1. Pt7MnGe2 (No. 139): DFT (PBEsol) (remark: without LO-TO splitting) highest optical phonon frequency at Γ 259 cm^-1
2. TaTiSb (No. 139), (001) facet, 14.3 Å thick film: BEEF-vdW E_vac − E_F 3.74 eV
3. SnRuSe, slab cut parallel to the (010) plane, film thickness ~9 Å, plane indexed on the ordered lattice, S replacing the outermost Se atoms: r2SCAN meta-GGA calculated energy gap 0.00 eV
4. NaLiCuAs (Ama2): r2SCAN meta-GGA K_0 38 GPa
5. LiLuPtGe (F-43m): DFT (PBEsol) cell volume per atom 16.1 Å3/atom
6. AlGa6P3As4 (No. 8), lead substitutional on gallium (site 3 of 6), 1 out of 18: r2SCAN meta-GGA substitution energy 2.16 eV
7. Bi2In5Te (No. 42), neutral indium monovacancy (next to 4 In and 1 Te), 32-atom supercell, referenced to the pure elements: BEEF-vdW (remark: doubtful: it includes the strain energy of another functional's geometry) formation enthalpy 0.02 eV
8. InSc3O (No. 166), sulfur substitutional on oxygen, 1 out of 7: DFT-LDA DOS near E_F (about ±0.4 eV) 0.716 states/eV per atom
9. PtPdSb2 (No. 164), (10-10) facet, 14.3 Å thick film: HSE06 hybrid DFT DOS near E_F (about ±0.2 eV) 0.312 states/eV per atom
10. CaZnIn4, (110) film, about 13 Å thick (on the ordered crystal's own axes): DFT (PBEsol) DOS near E_F (about ±0.2 eV) 0.400 states/eV per atom
11. W3TaSe6Te2 (No. 187), neutral tungsten monovacancy (next to 6 Se), 36-atom supercell, referenced to the pure elements: PET-OMAD-S (machine-learned potential) (remark: doubtful: it includes the strain energy of another functional's geometry) formation enthalpy 4.04 eV
12. Zn3Cu2Ca (No. 191), tantalum substitutional on calcium, 1 out of 6: r2SCAN meta-GGA lattice parameter a 5.123 Å, length of lattice vector c 4.120 Å, average of the 18 shortest interatomic distances from the doping site 3.089 Å, ΔV_atom/V_atom -2.721 %
13. Ta2Mn2O7 (No. 12), hafnium substitutional on tantalum, 1 out of 6: DFT (PBEsol) (remark: not the ground state) net μ_spin per cell 29 Bohr magnetons, maximum local spin moment 4.152 Bohr magnetons
14. H2Ti6O13 (No. 12): HSE06 hybrid DFT calculated widest band gap in the vicinity of the Fermi level 4.682 eV, calculated HOMO-LUMO energy gap ΔE_HL 4.682 eV
15. PdPt4Fe (No. 123): r2SCAN meta-GGA (remark: doubtful; without LO-TO splitting) highest optical phonon frequency at Γ 258 cm^-1
16. Sr2Ir3Rh (R-3m): DFT-LDA DOS near E_F (about ±0.4 eV) 1.102 states/eV per atom
17. RbBC4N4 (I41/a), neutral Rb vacancy, 40-atom cell, from the pure elements: DFT (PBEsol) formation enthalpy 7.11 eV
18. Nb2ScB4 (No. 71), (010) facet, 8.4 Å thick film: vdW-DF3-opt2 DOS near E_F (about ±0.2 eV) 0.661 states/eV per atom
19. CoFe5Ge6 (No. 10): r2SCAN meta-GGA DOS near E_F (about ±0.4 eV) 0.647 states/eV per atom, spin polarization near the Fermi level -19.34 %, maximum local spin moment 2.381 Bohr magnetons
20. Al2ZnW (No. 119), zirconium substitutional on tungsten, 1 out of 9: r2SCAN meta-GGA DOS near E_F (about ±0.4 eV) 0.235 states/eV per atom
21. In3Ag2 (No. 127), (100) facet, 11.2 Å thick film: r2SCAN meta-GGA E_vac − E_F 4.17 eV
22. TaTi6SiC4 (No. 187), niobium substitutional on tantalum, 1 out of 4: MS-B86bl DOS near E_F (about ±0.4 eV) 0.446 states/eV per atom
23. Sn2TaS4Se2 (No. 8), 2D sheet, 2-layer slab: rVV10 (remark: doubtful: the cells may differ in a second way, such as a distortion that only some of them made, so their differences needn't come from the stated change) DOS near E_F (about ±0.2 eV) 0.223 states/eV per atom
24. BaAu2In (R-3m), La substituting for Ba, 1 in 8: HSE06 hybrid DFT (remark: doubtful: it includes the strain energy of another functional's geometry) substitution energy 0.18 eV